crystal	space group	theory	calculated min. direct gap (G0W0, incl. SOC) [eV]	calculated G₀W₀+SOC gap difference Eg(direct) − Eg(fundamental) [eV]
monoclinic NaAgF4	No. 12	G0W0 from r2SCAN (with r2SCAN's spin-orbit coupling added)	5.20	0.12
BaGa2Te4	I-4	G0W0 from r2SCAN (with r2SCAN's spin-orbit coupling added)	2.49	0.06
Tl2BrCl	Pmn21	G0W0 from r2SCAN (with r2SCAN's spin-orbit coupling added)	3.68	0.00
monoclinic HB3O5	No. 4	G0W0 from r2SCAN	11.08	0.14
tetragonal LaBiOSe2	No. 129	G0W0 from r2SCAN (with r2SCAN's spin-orbit coupling added)	0.63	0.00
orthorhombic calcium dioxide	No. 33	G0W0 from r2SCAN	7.04	0.00
β-sodium disulphide	-	G0W0 from r2SCAN	3.46	0.00
rhombohedral Tl3AsS3	No. 160	G0W0 from r2SCAN (with r2SCAN's spin-orbit coupling added)	1.76	0.00
tetragonal LiZn2AlS4	No. 121	G0W0 from r2SCAN (with r2SCAN's spin-orbit coupling added)	4.73	0.00
hexagonal LiBaAs	No. 187	G0W0 from r2SCAN (with r2SCAN's spin-orbit coupling added)	1.41	0.00
orthorhombic Sr2HgF6	No. 71	G0W0 from r2SCAN (with r2SCAN's spin-orbit coupling added)	6.23	0.03
triclinic CsS3	No. 2	G0W0 from r2SCAN (with r2SCAN's spin-orbit coupling added)	3.41	0.20
monoclinic Hg3Te2I2	No. 5	G0W0 from r2SCAN (with r2SCAN's spin-orbit coupling added)	2.40	0.00
CsPbF3	R3c	G0W0 from r2SCAN (with r2SCAN's spin-orbit coupling added)	5.17	0.02
cubic perovskite RbMgF3	Pm-3m	G0W0 from r2SCAN (with r2SCAN's spin-orbit coupling added)	12.34	0.12
scheelite-type BaWO4	I41/a	G0W0 from r2SCAN (with r2SCAN's spin-orbit coupling added)	7.30	0.08
orthorhombic sodium aluminium hydride	No. 63	G0W0 from r2SCAN	6.01	1.08
AsTeI	P3m1	G0W0 from r2SCAN (with r2SCAN's spin-orbit coupling added)	1.17	0.07
orthorhombic rubidium tribromoplumbate	No. 63	G0W0 from r2SCAN (with r2SCAN's spin-orbit coupling added)	3.90	0.08